Compound; System; Method; Remark; Result
non-crystalline In–Ga–Zn oxide with [In]:[Ga]:[Zn] = 3:1:2; "Zn atom (bonded to 4 O; 3.15 Å from the defect) at interstitial H (charge -1; as a hydroxyl; nearest metals Zn at 2.4 Å, Zn at 2.4 Å, Zn at 2.6 Å, In at 2.6 Å and In at 2.7 Å)"; HSE06 on r2SCAN geometries; "such values missed their lab check; a learned potential made the glass; it may ionize in a larger cell; metals trap two of the electrons, and in HSE06 such forms are almost never as stable as charge +1"; ⁶⁷Zn quadrupolar coupling constant C_Q 8.8 MHz
the reaction H2O* → OH* + H* on Ru(10-15); -; r2SCAN+rVV10//rev-vdW-DF2; not checked against measurements; ΔE_rxn (species adsorbed separately) -0.91 eV
α-cristobalite SiO2(101) with 4.9 single silanols per nm²; "C atom (bonded to 3 H and C; one of 8 alike) of intact adsorbed Hf(OiPr)4, coverage 0.61 per nm²"; PBEsol ΔSCF on r2SCAN+rVV10 geometries; "its lab check passed, but had no case like this; at best metastable, as a reacted form is lower"; carbon 1s ionisation energy referred to the adsorbate-free surface's vacuum level after calibration against a single measured line 289.96 eV
an isolated pair of neutral Al and Te atoms; lowest electronic state found, relative to the separate atoms; scalar-relativistic LDA; not checked against measurements; "interaction energy at a separation of 0.5 Å 1268.2 eV; interaction energy at a separation of 0.6 Å 746.7 eV; interaction energy at a separation of 0.7 Å 460.4 eV; interaction energy at a separation of 0.8 Å 281.4 eV; interaction energy at a separation of 0.9 Å 174.6 eV; interaction energy at a separation of 1 Å 111.6 eV"